{"formula": "cubic LuAu2In", "sg": "Fm-3m", "xc": "MS2", "computed band gap [eV]": 0.0}
{"formula": "monoclinic Ag2CuSn", "sg": "P2_1/m", "xc": "WC", "density of states within about 0.2 eV of the Fermi level [states/eV per atom]": 0.257}